Simulation summary

r²SCAN+D3(BJ) run on SbSe2 in C2/m finished: volume = 27.4 Å³/atom
HSEsol run on Rh2Si in Pnma, (100) surface, 10.7 Å film finished: work function = 4.49 eV
HSE06 run on NaSc2NbN4 in Fmm2 finished: mean electron effective mass = 1.55 m_e
PBEsol run on La2Ni4AuSb3 in P-4m2 finished: density of states within about 0.4 eV of the Fermi level = 0.584 states/eV per atom
LDA run on CuTeSeCl in P21/c, monoclinic, 2D sheet, 3 ML finished: ionization energy = 5.47 eV
PBEsol run on ZnNaK2F6 in Fm-3m, cubic, (110)-oriented surface, 8.8 Å thick film finished: work function = 7.59 eV
mBEEF run on Zr2HfSe3Te3 in Cm, monoclinic, 2D sheet, 1 layer thick finished: work function = 5.19 eV
PBEsol run on Bi2Si3O9 in P63/m, hexagonal, Mn-on-Si substitution (Mn_Si), substitution level 1/6 finished: net spin moment of the cell = 3 μB, largest spin moment on one atom = 2.241 μB
optB88-vdW run on AlB2-type NbB2 in P6/mmm, La substituting for Nb, 1 in 8 (remark: doubtful: it includes the strain energy of another functional's geometry) finished: substitution energy = 2.99 eV
HISS run on Sn2Co in I4/mcm, tetragonal, Ru-on-Co substitution (Ru_Co), substitution level 1/8 finished: density of states within about 0.4 eV of the Fermi level = 0.272 states/eV per atom
HISS run on RuCuO4 in Pnc2, Ti substituting for Ru, 1 in 4 (remark: doubtful: the cells may be in different spin or electronic states, so their differences needn't come from the stated change) finished: net spin moment of the cell = 2 μB
HISS run on MoZrSi in Pnma, orthorhombic, (100)-oriented surface, 6.9 Å thick film finished: work function = 2.67 eV
SG4 run on Bi3Hf2Cu in P-4m2, tetragonal finished: density of states within about 0.4 eV of the Fermi level = 0.582 states/eV per atom
vdW-DF-cx run on ZrTa2Al4 in I4/mmm, (101) surface, 12.6 Å film (remark: doubtful: it includes the strain energy of another functional's geometry) finished: surface energy = 2.25 J/m2
r2SCAN run on SnAuYCa in F-43m, cubic finished: density of states within about 0.2 eV of the Fermi level = 0.346 states/eV per atom, mean Fermi velocity = 5.002 10⁵ m/s
AM05 run on Sr4Ni4Sn7Si in Cm finished: density of states within about 0.4 eV of the Fermi level = 0.492 states/eV per atom
PET-MAD-S 1.6 (machine-learned potential) run on Y6As2PTe3 in P-1, triclinic, neutral P interstitial (P_i), pure-element reservoirs, 36-atom supercell finished: formation energy = 1.19 eV
r2SCAN run on ordered Si0.5Ge0.5 in Cmc21, orthorhombic, Bi-on-Ge substitution (Bi_Ge) (next to 3 Ge and 1 Si), substitution level 1/18 finished: lattice constant a = 3.959 Å, lattice constant b = 11.01 Å, lattice constant c = 12.87 Å, mean distance from the doped site to its 4 nearest neighbours = 2.712 Å, change in volume per atom = 1.776 %
HSE06 run on Cu2ZnSnSe4 in I-42m, Mn substituting for Cu, 1 in 8 (remark: doubtful: the moment doesn't fit the electron count, so bands are partly filled on this k-mesh) finished: calculated widest gap near the Fermi level = 0.419 eV, calculated gap between filled and empty levels = 0.000 eV, net spin moment of the cell = 4.75 μB, largest spin moment on one atom = 4.489 μB; vs experimental value: undoped Cu2ZnSnSe4 (kesterite, I-4): band gap = 1.05 eV (direct, at zone centre, diffuse reflectance and transmission)
BEEF-vdW run on Sn3Ga3Nb10 in P1, triclinic, neutral vacant Nb site (Va_Nb) (next to 1 Ga, 2 Nb and 3 Sn), 32-site supercell finished: density of states within about 0.4 eV of the Fermi level = 0.659 states/eV per atom
HSE06 run on ordered GaP0.375As0.5Sb0.125 in Pm, monoclinic, Se-on-As substitution (Se_As) (site 2 of 4), substitution level 1/8 (remark: doubtful: it includes the strain energy of another functional's geometry) finished: substitution energy = 0.71 eV
DSH run on ordered Cd0.5Hg0.125Zn0.375Se in P3m1, trigonal, S-on-Se substitution (S_Se) (site 4 of 8), substitution level 1/24 finished: calculated widest gap near the Fermi level = 1.501 eV, calculated gap between filled and empty levels = 1.501 eV
sX-LDA run on Mg5Cu, (10-10) film, about 9 Å thick ({11-20} on the underlying hexagonal axes), with In for the outermost Mg finished: calculated band gap = 0.00 eV
PBEsol+D3(BJ) run on cubic SnCa2, (110)-oriented surface, 10.6 Å thick film finished: electron affinity = 2.16 eV